Computed values

tetragonal NiCoZr2Sb2 [P-4m2]
functional: hybrid DFT (HSE06)
formation energy: -0.74 eV per atom

TaFe3 [Fm-3m]
functional: PET-OMat-S (machine-learned potential)
formation energy: -0.10 eV per atom

orthorhombic Bi2La [Pnma]
functional: SevenNet-l3i5 (machine-learned potential)
formation energy: -0.75 eV per atom

Co3Ni3Al5Ge [Cmm2]
functional: MACE-MPA-0 (machine-learned potential)
formation energy: -0.54 eV per atom